Computed values

compound, symmetry, case, functional, remark, result
baddeleyite (ZrO2), -, "complex of O-site N and O-site N, charge -1, spin 1/2, on the O site with 4 Zr at a mean 2.21 Å and the O site with 4 Zr at a mean 2.21 Å, about Ci symmetry, nucleus: Zr with 6 O at 2.07 to 2.27 Å and 1 N at 2.27 Å, 2.27 Å from the atom with the most spin, mean of 2 alike", DD-PBE0 on HSE06 geometries, this charge is never the stable one; the isotropic part lacks core polarization, axial hyperfine parameter b of ⁹¹Zr (defined by A∥ = a + 2b) -3.24 MHz
bixbyite In2O3, "Ia-3, no. 206", "complex of In-site Mo and In-site Al, charge +1, spin 1, on the In site with 6 O at a mean 2.18 Å and the In site with 6 O at a mean 2.19 Å, about C1 symmetry, nucleus: Mo with 6 O at 2.01 to 2.17 Å, part of the defect and with the most spin", PBEsol on HSE06 geometries, "transition-metal guests' couplings missed their lab check; not a gapped ground state in this method; the orbital term is left out, and may be large", A_iso(⁹⁵Mo) 45.9 MHz; molybdenum-95 axial hyperfine coupling b (A∥ = a + 2b) -9.20 MHz
amorphous oxide with a metal composition of In:Ga:Zn = 2:1:3, -, "Ga atom (bonded to 4 O; 3.51 Å from the defect) at an O vacancy (charge +2; the missing O was bonded to 2 In and 2 Zn; nearest metals In at 2.3 Å, In at 2.6 Å, Zn at 2.7 Å, Zn at 3.0 Å and Zn at 3.1 Å)", HSE06 on r2SCAN geometries, such values missed their lab check; a learned potential made the glass, ⁷¹Ga quadrupole coupling C_Q (eQV_zz/h) -7.5 MHz
the reaction CH2CC* → CHCC* + H* on Co/Si-terminated CoSi2(110), -, -, RPBE//rev-vdW-DF2, not checked against measurements, ΔE_rxn (species adsorbed separately) 0.23 eV
N(CH3)3(ads) → CH3N(CH2)CH3(ads) + H(ads) on Al-terminated NiAl(100), -, -, harmonic transition-state theory on RPBE//rev-vdW-DF2, -, "log10(k_f/s⁻¹) at 200 °C 0.7; log10(k_f/s⁻¹) at 300 °C 2.8; log10(k_f/s⁻¹) at 400 °C 4.2; log10 of the reverse rate constant in s⁻¹ at 300 °C, per site at unit coverages -3.1; log10 of the reactive uptake coefficient per gas-surface collision at T = 300 °C -11.9"
a bilayer of BiTeCl (Te-Bi-Cl from the bottom) on BiTeCl (Cl-Bi-Te from the bottom) in AcB CaB stacking, -, "sites lettered from the bottom, anions in capitals", LDA, not checked against measurements, interlayer spacing d (between the facing atomic planes) 2.985 Å; ΔV (top vacuum − bottom vacuum) -54.7 mV; in-plane rigid-layer mode frequency 16.5 cm-1; rigid-layer breathing mode frequency 27.8 cm-1; difference in mean electrostatic potential at the atomic sites (upper layer minus lower) -55.8 mV
Mg substituting for Al at the Σ5 (310)[001] symmetric tilt grain boundary in L1_2-Al3Sc, -, one solute atom per 1.06 nm², PBEsol, not checked against measurements, "solute-induced change in the work of separation per solute atom in the Rice-Wang model, lowest-energy site on either fracture surface (negative = embrittling) -0.28 eV"
tetragonal TiAlN2, "I41/amd, no. 141", "one He atom captured by the Al monovacancy, He next to 6 N and 4 Al, one Ti atom moved from its own site to a site of Al, including the vacancy's formation, He taken from He gas, removed Al referred to the pure element", r2SCAN+rVV10 on rescaled r2SCAN geometries, not checked against measurements, dissolution energy neglecting zero-point vibrations 2.24 eV; solution energy E_sol with r²SCAN ZPE 2.35 eV